Computed values

Task: estimate the PBE+D3(BJ) result for TiPtS4 in P2/m (at 1.5 GPa).
Answer: lattice constant a 5.297 Å, b-axis lattice constant 3.470 Å, c 5.740 Å, density ρ 5.846 g/cm^3, mean NN distance 2.404 Å and shortest Ti–neighbor distance in the first coordination shell 2.404 Å

Task: estimate the DFT (PBE) result for CuPt-ordered GaAlAs2 in R3m, no. 160.
Answer: lattice constant a 4.060 Å, c 19.88 Å, density ρ 4.328 g/cm^3 and mean NN distance 2.484 Å

Experimentally, HfB2 (AlB2 type, P6/mmm) at ambient pressure has a = 3.142, c = 3.477 Å. Experimentally, HfB2 (hexagonal, P6/mmm) at ambient pressure has a density of 11.2 g/cm³ (theoretical density).
Q: What does DFT (PBEsol) give for hexagonal hafnium diboride (at a pressure of 12 GPa)?
A: The lattice constant a is 3.088 Å, the c is 3.398 Å, the density ρ is 11.84 g/cm^3, the mean NN distance is 2.009 Å, the shortest Hf–neighbor distance in the first coordination shell is 2.463 Å and the maximum distance from Hf to its first-shell neighbors is 2.463 Å.

Q: What does DFT (r2SCAN) give for In4P2NSb in R3m, no. 160 (ε_biax = +1% in the (0001) plane)?
A: The lattice constant a is 4.152 Å, the c is 40.94 Å, the density ρ is 5.355 g/cm^3, the mean NN distance is 2.451 Å, the shortest P–neighbor distance in the first coordination shell is 2.511 Å and the maximum distance from P to its first-shell neighbors is 2.582 Å.

Q: What does DFT (PBE) give for Ca2Mg4AsBi3 in Cm, no. 8 (-2.4% uniaxial strain parallel to [001])?
A: The lattice constant a is 17.21 Å, the b-axis lattice constant is 4.723 Å, the c is 7.922 Å, the density ρ is 5.113 g/cm^3, the mean NN distance is 2.880 Å and the shortest As–neighbor distance in the first coordination shell is 2.685 Å.

Task: estimate the PBE+U result for LiCu3Cr2F12 in Cmmm, no. 65.
Answer: lattice constant a 6.594 Å, b-axis lattice constant 7.239 Å and c 9.280 Å

Q: What does DFT (PBEsol) give for InGa2As2Sb in P3m1, no. 156 (ε_biax = +3% in the (0001) plane)?
A: The lattice constant a is 4.344 Å, the c is 10.18 Å, the density ρ is 5.251 g/cm^3, the mean NN distance is 2.571 Å, the shortest As–neighbor distance in the first coordination shell is 2.464 Å and the maximum distance from As to its first-shell neighbors is 2.651 Å.

Q: What does r²SCAN+rVV10 give for Ge4STe3 in Pm, no. 6 (ε_biax = +1.5% in the (010) plane)?
A: The lattice constant a is 4.375 Å, the b-axis lattice constant is 4.052 Å, the c is 12.08 Å, the density ρ is 5.496 g/cm^3, the mean NN distance is 2.681 Å and the shortest S–neighbor distance in the first coordination shell is 2.453 Å.

Q: What does DFT-LDA give for MnFe3Ge8 in C222, no. 21?
A: The lattice constant a is 4.850 Å, the b-axis lattice constant is 8.137 Å, the c is 8.147 Å, the density ρ is 8.299 g/cm^3 and the mean NN distance is 2.465 Å.

Experimentally, LiVS2 (P-3m1) has a = 3.38, c = 6.138 Å.
Q: What does DFT-LDA give for LiVS2 (lithium vanadium disulfide) in P-3m1, no. 164?
A: The lattice constant a is 3.239 Å, the c is 6.102 Å, the density ρ is 3.655 g/cm^3 and the mean NN distance is 2.381 Å.

Q: What does DFT (PBE) give for PbTiO2S in P4/mmm?
A: The lattice constant a is 3.965 Å, the c is 4.994 Å, the density ρ is 6.749 g/cm^3 and the mean NN distance is 2.250 Å.

Experiment gives unstrained WO3 (P21/c) a density of 7.16 g/cm³.
Q: What does DFT (PBE) give for WO3 (tungsten trioxide) in Cmcm, no. 63 (-1% uniaxial strain parallel to [100])?
A: The lattice constant a is 5.463 Å, the b-axis lattice constant is 5.579 Å, the c is 7.505 Å, the density ρ is 6.731 g/cm^3, the maximum distance from O to its first-shell neighbors is 1.906 Å and the average transverse strain is 0.310 %.